Computed values

Ni2ZnBr6 (space group No. 162); SCAN; total magnetic moment per atom: 0.44 Bohr magnetons per atom
VSeTe (space group P3m1); r²SCAN+rVV10; V/N: 23.3 Å3/atom
C7H5Br2NO2 (space group No. 2), uniaxial strain ∥ [010]: -1%; r²SCAN+rVV10; mh* (harmonic average over directions): 2.638 mₑ; E_strained − E_unstrained: 0.142 meV per atom; uniaxial normal stress (compression negative): -0.380 GPa
PtCoLa2C (space group No. 123); PBEsol; DOS near EF (about ±0.2 eV): 0.518 states/eV per atom; shear modulus (VRH average): 39.10 GPa; Hill Young's modulus EH: 105.2 GPa; C11: 188.2 GPa; C12: 74.57 GPa; C13: 46.60 GPa
Zr2Ti2IrCu (space group P4/mmm); PET-MAD-S 1.6 (machine-learned potential); V/N: 17.3 Å3/atom
LiAs3O8 (space group C2/m); r2SCAN; length of lattice vector a: 7.901 Å; b: 5.285 Å; unit cell dimension c: 6.635 Å; volumetric mass density: 4.320 g/cm3; nearest-neighbor distance averaged over all atoms: 1.721 Å; cell angle beta (conventional cell): 93.62 degrees
MnLaSiN (space group No. 129), uniaxial strain ∥ [001]: -2.4%; HSE06; theoretical E_gap: 0.00 eV
Ni3Hf2Si4 (space group No. 164); MACE-MPA-0 (machine-learned potential); shear modulus (VRH average): 42.20 GPa; Hill Young's modulus EH: 115.1 GPa; C11: 190.9 GPa; C12: 92.27 GPa; C13: 121.8 GPa; C33: 228.1 GPa
Ca2ZrPbO6 (space group P21/c); PBEsol; strong-absorption onset (α = 10 μm⁻¹): 3.083 eV; optical reflectance for 589 nm light: 17.16 %; refractive index n (λ = 589 nm): 2.414; extinction coefficient κ (λ = 589 nm): 0.000; refractive index n (λ = 193 nm): 2.166; extinction coefficient κ (λ = 193 nm): 1.132
Cd6PbTe7 (space group No. 160); PBEsol; CBM effective mass: 0.12 mₑ
Ruddlesden-Popper ZrBa2O4 (space group No. 139), uniaxial strain ∥ [001]: +1%; HSE06; strong-absorption onset (α = 10 μm⁻¹): 5.710 eV; optical reflectance for 589 nm light: 10.66 %; refractive index n (λ = 589 nm): 1.970; extinction coefficient κ (λ = 589 nm): 0.000; refractive index n (λ = 193 nm): 2.699; extinction coefficient κ (λ = 193 nm): 0.553
Y2Pt2In (space group P4/mbm); HSE06; V/N: 22.0 Å3/atom